DFT results

LAK on r²SCAN geometries gives an In atom (neighbours O at 2.04, 2.06, 2.13, 2.20 and 2.23 Å; nearest metal Ga at 2.86 Å; 3.81 Å from the defect) at an O vacancy (charge +1; the missing O was bonded to 2 In and 2 Ga; nearest metals Ga at 1.9 Å, In at 2.1 Å, Ga at 2.5 Å, In at 2.6 Å and Ga at 3.4 Å) in amorphous InGaZnO4 of low density (5.53 g/cm³) (remark: not checked against measurements; a learned potential made the glass; the isotropic part lacks core polarization; this form is never the stable one in HSE06) a ¹¹⁵In Fermi contact hyperfine coupling of 39.8 MHz, a weakest principal hyperfine coupling to the indium-115 nucleus of 39.0 MHz, an intermediate-magnitude principal value of the ¹¹⁵In hyperfine tensor of 39.2 MHz and a strongest principal hyperfine coupling to the indium-115 nucleus of 41.2 MHz.